RhPtGe2(010) surface (space group Pmn2_1, No. 31), slab thickness = 16.6 Å by HSE06 → density of states within about 0.2 eV of the Fermi energy 0.318 states/eV per atom
MgLa2GeO6 (space group R-3), neutral Mg-on-La antisite, 30-atom cell by SCAN+rVV10 → net spin magnetization integrated over the cell 1 Bohr magnetons, maximum local spin moment 0.123 Bohr magnetons
Ge2Si (space group P31m, No. 157), V_Si (q = 0) defect, 36 atoms per supercell by r2SCAN → mean outward NN displacement Δr around the defect -0.175 Å, largest displacement magnitude among host-lattice atoms 0.214 Å
PtAg3(311) surface (space group Pm-3m, No. 221), slab thickness = 6.0 Å by HSE03 → density of states within about 0.2 eV of the Fermi energy 0.251 states/eV per atom
In2AlBSb4 (space group Pmm2, No. 25) by LC-ωPBE+SOC → computed largest Eg near the Fermi energy 4.290 eV, computed gap between the highest occupied and lowest unoccupied levels 4.290 eV
NaFeO6I (space group P312), (11-20) surface, 7.5 Å film by vdW-DF2 (remark: doubtful: it includes the strain energy of another functional's geometry) → surface energy σ 0.9 J/m2
Ir4Ni5(110) surface (space group I4/mmm, No. 139), slab thickness = 22.0 Å by HSE06 (remark: doubtful: it includes the strain energy of another functional's geometry) → surface energy σ 2.7 J/m2
Ir, Ir_i (q = 0) defect, 27-atom supercell, referenced to the pure elements by BLYP (remark: doubtful: it includes the strain energy of another functional's geometry) → E_form 13.6 eV
Ba3SiO5 (space group I4/mcm, No. 140), Co_Si defect, substitution level 1/4 by PBEsol → net spin magnetization integrated over the cell 5 Bohr magnetons, maximum local spin moment 2.835 Bohr magnetons
AgInTe2 (space group Pmn2_1, No. 31) by r2SCAN → density of states within about 0.4 eV of the Fermi energy 0.069 states/eV per atom
NaCd2GaO4 (space group I-42m, No. 121), V_Na (q = 0) defect, 40 atoms per supercell by r2SCAN+D3(BJ) → net spin magnetization integrated over the cell 0.925 Bohr magnetons, maximum local spin moment 0.066 Bohr magnetons
Ti3Fe (space group C2/m, No. 12) by optPBE-vdW → density of states within about 0.4 eV of the Fermi energy 1.060 states/eV per atom
InTaOBr4 (space group C2, No. 5) by rVV10 (remark: without LO-TO splitting) → highest-frequency Γ mode without LO–TO splitting 407 cm-1
Sc7NiI12 (space group R-3, No. 148), V_I (q = 0) defect (site 1 of 2), 40-atom supercell, referenced to the pure elements by r2SCAN → E_form 3.4 eV
BaPdInGa(11-20) surface (space group R3m, No. 160), slab thickness = 6.7 Å by PBEsol → surface energy σ 0.7 J/m2
ZrMnRh2 (space group Fm-3m), (110) surface, 8.9 Å film by PBEsol → magnetization M 1.1 μB/atom